First-principles data

When a neutral C interstitial in Cr2Pd9Sb (space group P4/mmm) (24-atom cell) is calculated with MS-PBEl, the density of states within about 0.4 eV of the Fermi level is 0.746 states/eV per atom, the spin polarisation near the Fermi level is 49.26 %, the net spin moment of the cell is 13.83 μB and the largest spin moment on one atom is 3.471 μB.
We ran GGA-PBEsol on Fe incorporated on the Cu sublattice (FeCu) (site 2 of 4) in Pt2Cu3 intermetallic (space group P4/mmm) (with 16.7% iron) and found that its density of states within about 0.4 eV of the Fermi level is 0.648 states/eV per atom, its spin polarisation near the Fermi level is -6.63 %, its net spin moment of the cell is 3.591 μB and its largest spin moment on one atom is 2.987 μB.
When Y incorporated on the Sc sublattice (YSc) (10-fold site) in Sc2RuZn4 intermetallic (space group P4/nmm) (site fraction 1/8) is calculated with r²SCAN, the density of states within about 0.4 eV of the Fermi level is 0.263 states/eV per atom.
When a neutral Ti vacancy (site 1 of 3) in Ti3Ta2Nb2N7 (space group Cm) (42-atom cell) is calculated with HSE, the density of states within about 0.4 eV of the Fermi level is 0.341 states/eV per atom.
When a neutral Ag vacancy (site 2 of 3) in Ba2Ag4InSn3 (space group P-4m2) (30-atom cell) is calculated with GGA-PBEsol, the density of states within about 0.4 eV of the Fermi level is 0.538 states/eV per atom.
We ran HSE on O incorporated on the P sublattice (OP) in Ti4N2PSb (space group P-6m2) (site fraction 1/4) and found that its density of states within about 0.4 eV of the Fermi level is 0.417 states/eV per atom.
When Ti2PBi (space group P63/mmc) is calculated with GGA-PBEsol, the density of states within about 0.4 eV of the Fermi level is 0.549 states/eV per atom.
When Se incorporated on the P sublattice (SeP) (5-fold site) in calcium nickel zinc phosphide (Ca2Ni4ZnP3) (space group C222) (site fraction 1/9) is calculated with r2SCAN+SOC, the density of states within about 0.4 eV of the Fermi level is 0.485 states/eV per atom.
When RhCo6 intermetallic (space group I4/mmm) is calculated with r²SCAN, the density of states within about 0.4 eV of the Fermi level is 0.821 states/eV per atom, the spin polarisation near the Fermi level is -62.36 % and the largest spin moment on one atom is 1.950 μB.
We ran HSE on a neutral Co-site vacancy (VCo) in TaMoRh3Co3 intermetallic (space group P-6m2) (24-site supercell) and found that its density of states within about 0.4 eV of the Fermi level is 0.369 states/eV per atom, its spin polarisation near the Fermi level is -17.97 %, its net spin moment of the cell is 14.02 μB and its largest spin moment on one atom is 1.935 μB.
When Mn incorporated on the Ni sublattice (MnNi) in copper nickel iridium sulfide (CuNiIrS4) (space group Imma) (site fraction 1/4) is calculated with r²SCAN (remark: doubtful: the cell isn't fully relaxed), the density of states within about 0.4 eV of the Fermi level is 0.429 states/eV per atom, the spin polarisation near the Fermi level is 19.66 %, the net spin moment of the cell is 3.256 μB and the largest spin moment on one atom is 3.266 μB.
When the neutral C interstitial (C_i) in hafnium aluminum nitride (Hf5Al2N3) (space group R-3m) (40-site supercell) is calculated with GGA-PBEsol, the density of states within about 0.4 eV of the Fermi level is 0.344 states/eV per atom.
When a neutral Ag vacancy in Ag2IrF6 (space group P-31m) (27-atom cell) is calculated with DFT-LDA, the density of states within about 0.4 eV of the Fermi level is 0.609 states/eV per atom, the spin polarisation near the Fermi level is -50.37 %, the net spin moment of the cell is 3.999 μB and the largest spin moment on one atom is 0.777 μB.
We ran MS1 on As incorporated on the Te sublattice (AsTe) (site 1 of 2) in ordered PtS0.25Se1.25Te0.5 (space group P3m1) (site fraction 1/6) and found that its density of states within about 0.4 eV of the Fermi level is 0.263 states/eV per atom.
We ran r2SCAN+SOC on Co incorporated on the Pt sublattice (CoPt) in B20 PtAl (site fraction 1/32) (remark: doubtful) and found that its density of states within about 0.4 eV of the Fermi level is 0.231 states/eV per atom.
When TiAu2 intermetallic (space group I4/mmm) is calculated with rMS-RPBEl, the density of states within about 0.4 eV of the Fermi level is 0.530 states/eV per atom, the spin polarisation near the Fermi level is 42.78 % and the largest spin moment on one atom is 0.380 μB.